* W(110) with no preadsorbed species, band of the symmetric W-C stretch of C bonded to Mo, O and three W (mixed with the skeletal bend at C bonded to Mo, O and three W; the higher in wavenumber of 2 such; one mode per cell) at the reacting site after the step Mo(CO)6 → Mo(CO)5* + CO*, in-plane cell area of 1.1 nm²: rev-vdW-DF2 (remark: not checked against measurements; the product may have lower forms) out-of-plane IR intensity per cell 22 km/mol
* amorphous InGaZnO4 with 6.9 OH per nm², band of the bend of OH bonded to Ga (mixed with the bend of OH bonded to Ga and In; bend of OH bonded to two Zn; one mode per cell) at the reacting site after the step O-AlCl2* + H2O → O-AlCl(OH)* + HCl (earlier: AlCl3 monomer binds at O-H and loses Cl as HCl), 1.2 nm² cell: PBEsol (remark: not checked against measurements; one small patch, and a learned potential made the glass; the product may have lower forms) out-of-plane IR intensity per cell 12 km/mol